According to DFT-r2SCAN, H_i at the C54-TiSi2(001)/TiN(111) CSL interface (N-terminated TiN) (one solute atom per 1.38 nm², matched at 7:19 surface cells, rotated by 4.2°, TiN strained by -3.1% and -3.6%, with a the shortest axis and c the longest) (remark: not checked against measurements; an idealized interface, with no sites tried inside the TiN; the fracture surfaces are metastable; the host has moments that may be an artifact; the conductor would break within itself first) has a ΔEFS of an interstitial solute, bulk TiSi2 site to TiN fracture surface (negative if bound) of -2.08 eV. According to DFT-r2SCAN, interstitial C at the coincidence interface of C54 TiSi2(001) with N-terminated wurtzite AlN(000-1) (one solute atom per 0.79 nm², matched at 4:9 surface cells, rotated by 0.1°, AlN strained by 2.5% and 1.9%, with a the shortest axis and c the longest) (remark: not checked against measurements; an idealized interface, with no sites tried inside the AlN; the fracture surfaces are metastable; the conductor would break within itself first) has a free-surface segregation energy from an interstitial site in bulk TiSi2 (negative if bound), solute on the TiSi2 fracture surface of -2.38 eV.